{"compound": "bare (111)-oriented rhodium surface", "system": "surface Rh atom (bonded to H and 9 Rh; level with the adsorbate-free surface's top heavy atom) beside the adsorbed product of the step Pt(MeCp)Me3 → Pt(MeCp)Me2* + Me*, surface coverage 1.01 nm⁻²", "method": "PBEsol ΔSCF on r²SCAN+rVV10 geometries", "remark": "its lab check passed, but had no case like this; the product may have lower forms", "Rh 3d5/2 binding energy (referenced to the Fermi level, calibrated to one measured line) [eV]": 306.82, "Rh 3d5/2 BE shift from the substrate signal [eV]": -0.39}